DFT results

| Formula | Symmetry | Case | Functional | Result |
|---|---|---|---|---|
| SnAgLaSe3 | P2_1/m, no. 11 | Sn-119 Mossbauer data | r2SCAN+rVV10 | isomer shift against CaSnO3 or SnO2 (Sn) 3.85 mm/s; quadrupole splitting (Sn) 0.68 mm/s; field gradient Vzz (Sn) -8.16 ×10²¹ V/m²; field gradient's asymmetry (Sn) 0.05 |
| Sn4Cu | P4/mmm, no. 123 | Sn-119 Mossbauer data | r2SCAN | isomer shift against CaSnO3 or SnO2 (Sn) 2.42 mm/s; quadrupole splitting (Sn) 0.27 mm/s; field gradient Vzz (Sn) 2.80 ×10²¹ V/m²; field gradient's asymmetry (Sn) 0.97 |
| SnZnNbTi | Pmmm, no. 47 | Sn-119 Mossbauer data | r2SCAN | isomer shift against CaSnO3 or SnO2 (Sn) 1.52 mm/s; quadrupole splitting (Sn) 1.15 mm/s; field gradient Vzz (Sn) -13.8 ×10²¹ V/m²; field gradient's asymmetry (Sn) 0.15 |
| MnCrSnCl6 | Cc | 119Sn Mössbauer spectrum | r2SCAN+rVV10 | isomer shift against CaSnO3 or SnO2 (Sn) 4.25 mm/s; quadrupole splitting (Sn) -0.40 mm/s; field gradient Vzz (Sn) 4.43 ×10²¹ V/m²; field gradient's asymmetry (Sn) 0.74 |
| SnCrCdS4 | Imma, no. 74 | Sn-119 Mossbauer data | r2SCAN | isomer shift against CaSnO3 or SnO2 (Sn) 2.47 mm/s; quadrupole splitting (Sn) 0.29 mm/s; field gradient Vzz (Sn) -3.30 ×10²¹ V/m²; field gradient's asymmetry (Sn) 0.53 |
| Co3SnB | Pm-3m | 119Sn Mössbauer spectrum | r2SCAN | isomer shift against CaSnO3 or SnO2 (Sn) 1.26 mm/s; quadrupole splitting (Sn) 0.00 mm/s |
| RhPt3Sn | Cmcm | 119Sn Mössbauer spectrum | r2SCAN | isomer shift against CaSnO3 or SnO2 (Sn) 1.15 mm/s; quadrupole splitting (Sn) 0.11 mm/s; field gradient Vzz (Sn) -1.21 ×10²¹ V/m²; field gradient's asymmetry (Sn) 0.80 |
| Sn2RhLa5 | Pbam, no. 55 | Sn-119 Mossbauer data | r2SCAN | isomer shift against CaSnO3 or SnO2 (Sn) 1.86 mm/s; quadrupole splitting (Sn) -0.41 mm/s; field gradient Vzz (Sn) 4.89 ×10²¹ V/m²; field gradient's asymmetry (Sn) 0.32 |
| SnMoHf | I4mm, no. 107 | Sn-119 Mossbauer data | r2SCAN | isomer shift against CaSnO3 or SnO2 (Sn) 1.58 mm/s; quadrupole splitting (Sn) 0.50 mm/s; field gradient Vzz (Sn) -6.08 ×10²¹ V/m²; field gradient's asymmetry (Sn) 0.00 |
| Ag2SnTe3 | Fdd2 | 119Sn Mössbauer spectrum | r2SCAN+rVV10 | isomer shift against CaSnO3 or SnO2 (Sn) 2.04 mm/s; quadrupole splitting (Sn) 0.84 mm/s; field gradient Vzz (Sn) -9.44 ×10²¹ V/m²; field gradient's asymmetry (Sn) 0.70 |
| BiSn2In2 | I4/mmm, no. 139 | Sn-119 Mossbauer data | r2SCAN+rVV10 | isomer shift against CaSnO3 or SnO2 (Sn) 2.87 mm/s; quadrupole splitting (Sn) 0.27 mm/s; field gradient Vzz (Sn) -3.22 ×10²¹ V/m²; field gradient's asymmetry (Sn) 0.00 |
| SnPd6Ba2As | R-3m, no. 166 | Sn-119 Mossbauer data | r2SCAN | isomer shift against CaSnO3 or SnO2 (Sn) 1.58 mm/s; quadrupole splitting (Sn) 1.87 mm/s; field gradient Vzz (Sn) -22.6 ×10²¹ V/m²; field gradient's asymmetry (Sn) 0.00 |
| Sc2Fe3Sn | P63/mmc | 119Sn Mössbauer spectrum | r2SCAN | isomer shift against CaSnO3 or SnO2 (Sn) 1.52 mm/s; quadrupole splitting (Sn) 0.46 mm/s; field gradient Vzz (Sn) -5.57 ×10²¹ V/m²; field gradient's asymmetry (Sn) 0.00 |
| SnAl12Mg16 | Cm, no. 8 | Sn-119 Mossbauer data | r2SCAN | isomer shift against CaSnO3 or SnO2 (Sn) 2.28 mm/s; quadrupole splitting (Sn) -0.51 mm/s; field gradient Vzz (Sn) 6.02 ×10²¹ V/m²; field gradient's asymmetry (Sn) 0.38 |
| Sn2Cs2SeS2 | C2/m, no. 12 | Sn-119 Mossbauer data | r2SCAN+rVV10 | isomer shift against CaSnO3 or SnO2 (Sn) 2.98 mm/s; quadrupole splitting (Sn) 0.63 mm/s; field gradient Vzz (Sn) -7.52 ×10²¹ V/m²; field gradient's asymmetry (Sn) 0.31 |
| HfRhIrSn | F-43m | 119Sn Mössbauer spectrum | r2SCAN | isomer shift against CaSnO3 or SnO2 (Sn) 1.19 mm/s; quadrupole splitting (Sn) -0.01 mm/s; field gradient Vzz (Sn) 0.169 ×10²¹ V/m²; field gradient's asymmetry (Sn) 0.00 |
| Ta4InSnC2 | P-6m2 | 119Sn Mössbauer spectrum | r2SCAN | isomer shift against CaSnO3 or SnO2 (Sn) 1.87 mm/s; quadrupole splitting (Sn) 1.83 mm/s; field gradient Vzz (Sn) -22.0 ×10²¹ V/m²; field gradient's asymmetry (Sn) 0.00 |
| Sn2Cu2Mg2Sr | R-3m, no. 166 | Sn-119 Mossbauer data | r2SCAN | isomer shift against CaSnO3 or SnO2 (Sn) 1.76 mm/s; quadrupole splitting (Sn) -0.17 mm/s; field gradient Vzz (Sn) 2.07 ×10²¹ V/m²; field gradient's asymmetry (Sn) 0.00 |
| Ag5Au6Sn | Immm | 119Sn Mössbauer spectrum | r2SCAN | isomer shift against CaSnO3 or SnO2 (Sn) 2.11 mm/s; quadrupole splitting (Sn) -0.11 mm/s |
| AgSnO5P | C2/c, no. 15 | Sn-119 Mossbauer data | r2SCAN | isomer shift against CaSnO3 or SnO2 (Sn) 0.02 mm/s; quadrupole splitting (Sn) 2.01 mm/s; field gradient Vzz (Sn) -23.6 ×10²¹ V/m²; field gradient's asymmetry (Sn) 0.42 |
| SnPd3Ti | Cmcm, no. 63 | Sn-119 Mossbauer data | r2SCAN | isomer shift against CaSnO3 or SnO2 (Sn) 1.32 mm/s; quadrupole splitting (Sn) -0.22 mm/s; field gradient Vzz (Sn) 2.60 ×10²¹ V/m²; field gradient's asymmetry (Sn) 0.38 |
| ZrSnO4 | I41/a | 119Sn Mössbauer spectrum | r2SCAN | isomer shift against CaSnO3 or SnO2 (Sn) 0.33 mm/s; quadrupole splitting (Sn) -0.95 mm/s; field gradient Vzz (Sn) 11.4 ×10²¹ V/m²; field gradient's asymmetry (Sn) 0.00 |
| SnMgAg2Te4 | I-42m, no. 121 | Sn-119 Mossbauer data | r2SCAN+rVV10 | isomer shift against CaSnO3 or SnO2 (Sn) 1.92 mm/s; quadrupole splitting (Sn) -0.10 mm/s; field gradient Vzz (Sn) 1.18 ×10²¹ V/m²; field gradient's asymmetry (Sn) 0.00 |
| SnHgAg2F8 | P2/m, no. 10 | Sn-119 Mossbauer data | r2SCAN | isomer shift against CaSnO3 or SnO2 (Sn) -0.22 mm/s; quadrupole splitting (Sn) -0.34 mm/s; field gradient Vzz (Sn) 4.13 ×10²¹ V/m²; field gradient's asymmetry (Sn) 0.13 |